When Mg$_2$BaSi$_2$O$_7$ (C2/c, #15) is calculated with r²SCAN shifted to the HSE06 gap, the 589 nm refractive index along an indicatrix axis inclined at 10° to a is 1.64, the refractive index along the b axis at 589 nm is 1.65 and the n(589 nm) at 10° from c is 1.66. We ran r²SCAN+rVV10 shifted to the HSE06 gap on (N2H6)(H2PO4)2 (P21/c) and found that its n(589 nm) at 36° from c is 1.55, its refractive index along the b axis at 589 nm is 1.57 and its 589 nm refractive index along an indicatrix axis inclined at 25° to a is 1.58. We ran r²SCAN shifted to the HSE06 gap on Pu$_3$CdRb$_2$O$_{12}$ (P1, #1) and found that its 589 nm refractive index along an indicatrix axis inclined at 35° to b is 2.13, its n(589 nm) at 53° from c is 2.21 and its 589 nm refractive index along an indicatrix axis inclined at 52° to a is 2.42. We ran r²SCAN+rVV10 shifted to the HSE06 gap on KSbP$_2$Se$_6$ (P2$_1$, #4) and found that its refractive index along the b axis at 589 nm is 2.95, its 589 nm refractive index along an indicatrix axis inclined at 22° to a is 3.01 and its n(589 nm) at 24° from c is 3.17. When C$_{16}$H$_{16}$O$_5$S (P-1, #2) is calculated with r²SCAN+rVV10 shifted to the HSE06 gap, the n(589 nm) at 50° from c is 1.67, the 589 nm refractive index along an indicatrix axis inclined at 25° to a is 1.83 and the n(589 nm) at 45° from c is 1.90. When NpCu$_2$NaCl$_8$ (P-1, #2) is calculated with r²SCAN+rVV10 shifted to the HSE06 gap, the n(589 nm) at 51° from c is 1.78, the 589 nm refractive index along an indicatrix axis inclined at 24° to a is 1.80 and the 589 nm refractive index along an indicatrix axis inclined at 30° to b is 1.94. When NpRhKS$_3$ (Cmcm, #63) is calculated with r²SCAN shifted to the HSE06 gap, the refractive index along the a axis at 589 nm is 2.49, the refractive index along the b axis at 589 nm is 2.42 and the n (E ∥ c, λ = 589 nm) is 3.22. When AuSnPSe3 (P-1) is calculated with r²SCAN+rVV10 shifted to the HSE06 gap, the n(589 nm) at 51° from c is 3.77, the 589 nm refractive index along an indicatrix axis inclined at 37° to b is 4.17 and the 589 nm refractive index along an indicatrix axis inclined at 35° to a is 5.30.